First-principles data

formula & space group & system & functional & remark & result \\
\hline
MoAlN2 & P3m1 & (11-20) surface, 4.5 Å film & PBEsol+DMFT & - & largest lasting moment of a d shell in the paramagnet 0.143 μB; largest instantaneous moment of a d shell 1.679 μB; mass enhancement of the quasiparticles 1.110 \\
WTiTaZrC4 & Cm & - & PBEsol+DMFT & - & largest lasting moment of a d shell in the paramagnet 0.039 μB; largest instantaneous moment of a d shell 1.504 μB; mass enhancement of the quasiparticles 1.019 \\
AgPd4(001) surface & Immm & 6.9 Å film & PBEsol+DMFT & - & largest lasting moment of a d shell in the paramagnet 0.149 μB; largest instantaneous moment of a d shell 0.695 μB; mass enhancement of the quasiparticles 1.297 \\
FeCaGe2O6 & C2/c & - & PBEsol+DMFT & - & largest lasting moment of a d shell in the paramagnet 3.851 μB; largest instantaneous moment of a d shell 3.872 μB \\
Pt3MnLa2As4 & P-4m2 & - & PBEsol+DMFT & not the ground state & largest lasting moment of a d shell in the paramagnet 3.357 μB; largest instantaneous moment of a d shell 3.529 μB \\
AlFe6Ge & P-6m2 & - & PBEsol+DMFT & - & largest lasting moment of a d shell in the paramagnet 1.585 μB; largest instantaneous moment of a d shell 2.241 μB \\
titanite-type CaGe2O5 & C2/c & Co incorporated on the Ca sublattice (Co_Ca), 1 in 4 & PBEsol+DMFT & - & largest lasting moment of a d shell in the paramagnet 2.963 μB; largest instantaneous moment of a d shell 2.971 μB \\
Ni3Fe2Mn(101) surface & P4/mmm & 4.8 Å film & PBEsol+DMFT & - & largest lasting moment of a d shell in the paramagnet 3.609 μB; largest instantaneous moment of a d shell 3.743 μB \\
La2MnRh3Sb4 & C222 & - & PBEsol+DMFT & - & largest lasting moment of a d shell in the paramagnet 3.523 μB; largest instantaneous moment of a d shell 3.665 μB \\
Ga4Mn3 & R-3m & - & PBEsol+DMFT & - & largest lasting moment of a d shell in the paramagnet 2.830 μB; largest instantaneous moment of a d shell 3.155 μB \\
V2BaO6 & C2/m & - & PBEsol+DMFT & - & largest lasting moment of a d shell in the paramagnet 0.000 μB; largest instantaneous moment of a d shell 1.467 μB \\
Cr2In4Se7S & Cm & - & PBEsol+DMFT & - & largest lasting moment of a d shell in the paramagnet 3.635 μB; largest instantaneous moment of a d shell 3.809 μB \\